Q: What does DFT (PBEsol) give for Ni₂Ti₃N₃ in I4/mmm?
A: The formation energy is -1.36 eV/atom.

Q: What does r2SCAN+rVV10 give for Hf₂CO₂ in P3̄m1?
A: The volume is 11.5 Å³/atom.

Q: What does r2SCAN meta-GGA give for Au2InSn2Si3 in P-3m1?
A: The formation energy is -0.05 eV/atom.

Task: estimate the r2SCAN meta-GGA result for Mo₅N₆ in P6₃/mcm (spin polarisation off).
Answer: bulk modulus 323 GPa

Q: What does r2SCAN+rVV10 give for Cu₂TiS₃ in Cc (spin polarisation off)?
A: The formation energy is -0.88 eV/atom.

Q: What does a learned potential, on a structure that the potential relaxed and DFT didn't give for Ru7Si8 in R3?
A: The volume by a learned potential, on a structure that it relaxed and DFT didn't is 13.29 Å³ per atom, the formation energy by a learned potential, on a structure that it relaxed and DFT didn't is -0.569 eV per atom and the energy above rivals by a learned potential, on a structure that it relaxed and DFT didn't is 76 meV per atom.

Task: estimate the r2SCAN meta-GGA result for Tb₂FeCoSi₂ in Pmn2₁ (remark: 4f moments left out).
Answer: largest atomic moment 2.49 μB, magnetisation 0.00 T and size of the spin polarisation at Fermi level 0.00 %

Task: estimate the r2SCAN+U result for SrCo3(P2O7)2 in P21/c.
Answer: gain of a spin spiral over the lowest collinear order 0.0 meV per magnetic atom, angle from collinear of the spiral's nearest spins that turn 0.00 ° and twist of the spin spiral 0 ° per nm